DFT results

Calculations on Pa3RuPt2P3 [P-6m2] with PBEsol yield an E_form of -1.15 eV atom⁻¹.

Calculations on Pd2Se3S [P21] with r2SCAN+rVV10 yield a magnetization M of 0.00 μB/atom.

With HSE06, we obtain for Cs2SiSe4 [C2/m] a calculated band gap of 2.93 eV.

With r2SCAN, we obtain for Tl2Mn3Se4 [C2/m] a max. atomic moment of 4.14 μ_B, a magnetization of 0.00 T and a magnetic energy difference ΔE = E_other − EFM (lowest-energy other order) of -257 meV per magnetic atom.

Calculations on Na4LiAu3O4 [Pmn21] with r2SCANh yield a calculated Eg (direct) of 2.78 eV and a density of 6.38 g cm⁻³.

Calculations on ZrMn4P2 [P4/nmm] with r2SCAN yield an average volume per atom of 14.8 Å3/atom.

Calculations on Cd2P3Cl [C2/c] with r2SCAN yield a density of 4.32 g cm⁻³, a decomposition energy ΔEd (compound minus competing phases) of 2 meV atom⁻¹ and a cohesive energy of the solid of 2.76 eV atom⁻¹.

With HSE06, we obtain for 2H-CuScO2 [P63/mmc] a magnetization M of 0.00 μB/atom.

With r2SCAN+rVV10, we obtain for NaNi2F6 [P63/mcm] an average volume per atom of 12.3 Å3/atom.

With r2SCAN+rVV10, we obtain for Cs2KBiF6 [I4/m] an E_form of -2.90 eV atom⁻¹.

With r2SCAN, we obtain for Bi2FeSe4 [C2/m] a max. atomic moment of 3.42 μ_B, a magnetization of 0.00 T and a magnetic energy difference ΔE = E_other − EFM (lowest-energy other order) of -24 meV per magnetic atom.

Calculations on AgAlSnSe4 [I-4] with HSEsol yield an E_form of -0.60 eV atom⁻¹.

Calculations on KHCO2 [Cmcm] with r2SCAN yield a magnetization M of 0.00 μB/atom.

Calculations on LiSrSb [P63/mmc] with DD-r2SCANH with spin-orbit coupling yield a difference between the lowest direct and fundamental band gaps (E_dir − Eg) in DD-r2SCANH of 0.44 eV.

With PBE, we obtain for Li3YAs2 [P-3m1] a magnetization M of 0.00 μB/atom.

Calculations on YScCl3 [C2/m] with HSEsol yield a calculated band gap of 1.18 eV.

Calculations on ScRhGe [Pnma] with r2SCAN yield an E_form of -1.00 eV atom⁻¹.

Calculations on TaOBr3 [P42/mnm] with r2SCAN+rVV10 yield an E_form of -1.65 eV atom⁻¹.

Calculations on ZnFeO2 [P-4m2] with r2SCAN+U yield an average volume per atom of 12.1 Å3/atom.

Calculations on Y2ScIr [P21/c] with r2SCAN yield a max. atomic moment of 0.09 μ_B, a magnetization of 0.04 T, an abs((N_↑ − N_↓)/(N_↑ + N_↓)) at EF of 7 % and a magnetic energy difference ΔE = E_other − EFM (lowest-energy other order) of 14 meV per magnetic atom.

Calculations on SrHgSiTe4 [I222] with r2SCAN yield a magnetization M of 0.00 μB/atom.

With PBE, we obtain for MgCrO4 [F-43m] (non-spin-polarized) an E_form of -2.13 eV atom⁻¹. In the lab, MgCrO4 (phase not stated) shows a formation enthalpy of -321.1 kcal/mol (298 K).

Calculations on CaAu4In2 [Fmmm] with r2SCAN yield an E_form of -0.39 eV atom⁻¹.

Calculations on Tl3BeF5 [Fm-3m] with HSE06 yield a calculated band gap of 4.50 eV.